DFT results

r2SCAN+rVV10 gives a free-standing (100) slab of tetragonal (P42/nmc) HfO₂ with 8 cation layers (indexing cell 3.6 Å × 3.6 Å × 5.2 Å, H₂O uptake of 5 per 37 Å² per side) (remark: this method missed its lab check; it may have no barrier to the lower form; rough, as the bare film leaves this phase; only metastable) an energy change from the bare film (per H2O taken up, negative if favorable) of -1.134 eV.

HSE06 on r2SCAN+rVV10 geometries gives a free-standing (001) film of 6 cation layers cut from polar orthorhombic (Pca21) ZrO2 (polar axis c, at -3% biaxial strain, with 1 × (OH⁻ added on the positive face and H⁺ added on the negative face) per 25 Å² cell) (remark: not checked against measurements; rough, as the bare film leaves this phase) an energy change from the bare film (per pair of charges put on the faces, taking up H2O, negative if favorable) of -0.089 eV.